[PBEsol+SOC] IrLi2I6 (P-31m): DOS near EF (about ±0.4 eV) = 0.568 states/eV per atom
[PBEsol] Fe3MoHf2 (R-3m), neutral vacant Mo site, 24-atom supercell (remark: not the ground state): DOS near EF (about ±0.4 eV) = 1.047 states/eV per atom, degree of spin polarisation around EF = -17.28 %, cell spin magnetic moment = 10.28 μ_B, largest single-site spin moment (m_max) = 1.342 μ_B
[PBEsol] PtCo3La2As4 (P-4m2), neutral vacant As site (site 3 of 3), 30-atom supercell: DOS near EF (about ±0.4 eV) = 0.674 states/eV per atom, degree of spin polarisation around EF = -9.38 %, cell spin magnetic moment = 3.361 μ_B, largest single-site spin moment (m_max) = 1.066 μ_B
[r2SCAN] Nb2Ta3 (I4/mmm), neutral Nb-on-Ta antisite (next to 8 Nb), 25-atom supercell: DOS near EF (about ±0.4 eV) = 1.322 states/eV per atom
[r2SCAN] Al2MnTi (P4/mmm), neutral Al-on-Mn antisite, 32-atom supercell: DOS near EF (about ±0.4 eV) = 0.632 states/eV per atom, degree of spin polarisation around EF = -21.56 %, cell spin magnetic moment = 21.45 μ_B, largest single-site spin moment (m_max) = 3.203 μ_B
[r2SCAN] GaPd2RhSc4 (R-3m), Ag-on-Pd substitution, on 1 of 8 sublattice sites: DOS near EF (about ±0.4 eV) = 0.560 states/eV per atom
[optPBE-vdW] W2TaTi2N5 (P3m1): DOS near EF (about ±0.4 eV) = 0.439 states/eV per atom
[HISS] InTa3 (Pm-3n), neutral Ta-on-In antisite, 32-atom supercell: DOS near EF (about ±0.4 eV) = 0.875 states/eV per atom